First-principles data

Rb4CaBr6 (R-3c), neutral Rb-site vacancy (VRb) (6-fold site), 44-atom supercell
functional: r2SCAN
computed widest DOS gap near the Fermi level EF: 4.948 eV
computed energy gap between occupied and unoccupied states: 0.000 eV

CuC3NH4I, neutral N-site vacancy (VN) in a sheet, 40-atom supercell
functional: r2SCAN
computed widest DOS gap near the Fermi level EF: 1.279 eV
computed energy gap between occupied and unoccupied states: 0.000 eV

KNa2YCl6 (R3), substitutional Se impurity at the Cl site (SeCl) (site 1 of 2), 1 out of 18
functional: r2SCAN+D3(BJ)-ATM
computed widest DOS gap near the Fermi level EF: 3.403 eV
computed energy gap between occupied and unoccupied states: 0.938 eV

BaP2O4H4 (Ccce)
functional: HSE06+D3(BJ)
computed widest DOS gap near the Fermi level EF: 6.567 eV
computed energy gap between occupied and unoccupied states: 6.567 eV

Ba2PbB6O12 (R-3), neutral Pb self-interstitial (Pb_i), 42-atom supercell
functional: HSE06
computed widest DOS gap near the Fermi level EF: 1.477 eV
computed energy gap between occupied and unoccupied states: 1.477 eV

RbGaH2 (Pnma)
functional: r2SCAN+SOC
computed widest DOS gap near the Fermi level EF: 1.753 eV
computed energy gap between occupied and unoccupied states: 1.753 eV

triclinic CaGe2O5, substitutional Na impurity at the Ge site (NaGe) (site 1 of 3), 1 out of 8
functional: evGW0@r2SCAN
computed widest DOS gap near the Fermi level EF: 3.317 eV
computed energy gap between occupied and unoccupied states: 3.317 eV

CaMgS2O8 (P-3m1), substitutional Cu impurity at the Mg site (CuMg), 1 out of 6
functional: revM06
remark: doubtful
computed widest DOS gap near the Fermi level EF: 6.691 eV